First-principles data

Crystal; Space group; Case; Method; Remark; Result
FeB-type YNi; Pnma; r2SCAN structure, axes b < c < a; LAK + Boltzmann transport with a constant mean free path; "the same calculation in r2SCAN missed its lab check; a component's sign depends on the scattering that is assumed; so anisotropic that a polycrystal's value can lie far from the mean"; "weak-field ordinary Hall coefficient at 295 K with the magnetic field along the a axis -0.326 ×10⁻¹⁰ m³/C; 295 K ordinary Hall coeff. (low field, B along b, − for electrons, + for holes) -0.825 ×10⁻¹⁰ m³/C; low-field ordinary Hall coefficient RH at 295 K for B ∥ c 1.55 ×10⁻¹⁰ m³/C; low-field ordinary Hall constant at 295 K, averaged over field directions (positive if hole-like) 0.135 ×10⁻¹⁰ m³/C"
one Ru atom on free-standing pristine monolayer 1T-PtS2; -; at the transition state for passing through; r²SCAN+rVV10; -; ΔE_def(sheet) 6.86 eV